r²SCAN gives Hf migration by the vacancy mechanism in Mo3Si (Pm-3n) (on Mo's site, paired with a vacancy of Mo) (remark: not checked against measurements) a solute–vacancy binding energy (positive = attractive) of 0.53 eV.
PBEsol on r2SCAN geometries gives vacancy-mediated K diffusion in Ni-Al compound Ni2Al3 (No. 164) (substituting for Al, as a complex with a vacant Al site) (remark: not checked against measurements; the host rearranges differently round the pair and the lone vacancy) a solute–vacancy binding energy (positive = attractive) of 3.45 eV.
r²SCAN gives Ca migration by the vacancy mechanism in TiSi2 (Cmcm) (on Si's site, paired with a vacancy of Si, axes a < c < b) (remark: not checked against measurements) a solute–vacancy binding energy (positive = attractive) of 1.40 eV.
PBEsol on r2SCAN geometries predicts that vacancy-mediated Li diffusion in zirconium carbide ZrC (No. 225) (substituting for Zr, as a complex with a vacant Zr site) (remark: not checked against measurements) has a solute–vacancy binding energy (positive = attractive) of 3.53 eV.